Calculated properties

revTPSS predicts that the PbGeSSe (100) surface (Pmn2_1) (10.2-Å-thick slab) has an electron affinity χ of 3.87 eV. BLYP predicts that the vacancy-ordered double perovskite Cs2PtBr6 (110) surface (3.8-Å-thick slab) has an ionization potential (IP) of 6.01 eV. GGA-PBE gives the In3NPAs (11-20) surface (P3m1) (4.0-Å-thick slab) a mean nearest-neighbour distance of 2.317 Å, a geometric slab thickness excluding atomic radii of 3.147 Å and a closest atom–atom distance of 2.082 Å. GGA-PBEsol predicts that the (001) surface of rock-salt ZnO (Fm-3m) (4.3 Å film) has a surface energy σ of 0.75 J/m2. PET-OMat-S (machine-learned potential) predicts that Ca2Bi (I4/mmm) has a ΔEf of -0.74 eV per atom. GGA-PBE gives a neutral H_i center in α-Ge3N4 (supercell of 28 atoms, under nitrogen-rich conditions) (remark: doubtful: it includes the strain energy of another functional's geometry) a formation energy of 1.55 eV. PET-OMat-S (machine-learned potential) predicts that NaLiY2S4 (C2/m) has a ΔEf of -1.87 eV per atom. MACE-MPA-0+D3(BJ) (machine-learned potential) gives a Mg_Bi center (site 1 of 2) in Bi2GaAlO6 (R3) (substitution level 1/8) a substitution energy of -2.01 eV. PBEsol+D3 gives a sheet of CdCl2 (R-3m) (1 layer) an ionization potential (IP) of 7.92 eV. GLLB-SC predicts that ordered Ga0.5Al0.5N (P3m1) has a calculated band gap of 4.29 eV. PET-OMat-S (machine-learned potential) gives In2GaAlP4 (Pmm2) an elastic-constant Debye temperature TD of 355.1 K. CHGNet 0.3.0 (machine-learned potential) gives the SrCu2Sb2 (100) surface (P4/nmm) (9.0-Å-thick slab) a surface energy σ of 0.31 J/m2. r2SCAN+D3(BJ) predicts that ZnPS3 (C2/m) has a mean layer spacing of 6.423 Å. MACE-MPA-0 (machine-learned potential) predicts that the (100) surface of SnGeO4 (Pmn21) (4.6 Å film) has a surface energy σ of 1.46 J/m2. GGA-PBE gives the CdSiAs2 (11-20) surface (R3m) (4.2-Å-thick slab) an ionization potential (IP) of 5.38 eV. GGA-PBEsol gives the (110) surface of Pb4SSe3 (P4/mmm) (12.1 Å film) (remark: doubtful: the k-points may have missed a band edge, or a crossing of bands) an ionization potential (IP) of 4.48 eV. r²SCAN predicts that Li6VBr2Cl6 (Fm-3m) has an average electron effective mass of 1.55 m₀. LAK predicts that a Cd_Cu center in half-Heusler MgCuSb (F-43m) (substitution level 1/8) has a density of states within about 0.4 eV of the Fermi energy of 0.133 states/eV per atom. GGA-PBEsol predicts that the ordered Zr0.5Ti0.5S2 (010) surface (P2_1/m) (7.5-Å-thick slab) has a calculated lowest direct band-gap energy E_dir of 1.052 eV. In experiments on SnS2 (P-3m1), the electron affinity is 4.16 eV (single crystal, 300 K, slight surface contamination, possible band bending, XPS and IPES). PBE+D3(BJ) predicts that a two-dimensional crystal of 2H-SnS2 (1 monolayer) has an electron affinity χ of 5.19 eV. Experiment gives bulk KCl (Fm-3m) a band gap of 8.7 eV (single crystal, direct). HSE gives the (001) surface of rock-salt KCl (Fm-3m) (18.7 Å film) a calculated band gap of 6.26 eV. r²SCAN gives the (100) surface of NiIrSi2 (Pmn21) (6.9 Å film) an electron work function of 4.95 eV. PBE+D3(BJ) predicts that a two-dimensional crystal of ordered MoS0.5Se1.5 (Pmn2_1) (2 ML) has a calculated lowest direct band-gap energy E_dir of 1.231 eV. LDA gives the (010) surface of GeSi2N4 (P21/m) (4.4 Å film) (remark: doubtful: it includes the strain energy of another functional's geometry) a surface energy σ of 2.98 J/m2.